Computed values

## tungsten selenide WSe3 (space group P4/ncc)
PET-OMAD-S (machine-learned potential) results
remark: doubtful: it includes the strain energy of another functional's geometry
energy relative to the P-421m phase: -123.9 meV/atom

## TiVO4 (space group I-4m2), started as Pmn21
PBE results
remark: doubtful: it includes the strain energy of another functional's geometry
energy relative to the P-421m phase: 7.55 meV/atom